a mean-field microkinetic model on optB88-vdW//rev-vdW-DF2 (worse than guessing on published processes) run on NbSi2-on-NbSi2(10-12) thermal ALD (Si-terminated starting surface, NbBr5 pulse then SiH3CH3 pulse), doses: 10 Pa for 2 s then 100 Pa for 10 s, with 5 s purges (remark: this model missed its lab check; some by-products' volatility is assumed; saturation is unsure, as dense layers rebuild the surface; no growth of NbSi2, with solid Nb6C5 favoured; that may be false, as this functional puts deposition too far uphill; the outcome rests on a by-product's vapour pressure, which is very unsure) finished: net Nb growth per cycle (100 °C) = 0.00 atoms/nm², net Si growth per cycle (100 °C) = 0.00 atoms/nm²